{"compound": "trigonal In3GaSe3S", "space_group": "P3m1, trigonal", "system": "+3% isotropic strain within the (0001) plane", "method": "PBE+D3(BJ)", "E_strained − E_unstrained [meV atom⁻¹]": 11.56, "avg. in-plane stress (+ = tension) [GPa]": 2.110}
{"compound": "tetragonal La2MnSb4", "space_group": "P-4m2, tetragonal", "system": "applied [100]–[001] shear of +3.6%", "method": "PET-OMat-S (machine-learned potential)", "E_strained − E_unstrained [meV atom⁻¹]": 3.614, "shear stress component [GPa]": 1.097}